First-principles data

At the r²SCAN level, monoclinic KLa2TaO6 in C2/m shows a VB1–VB2 splitting of 0.00 eV.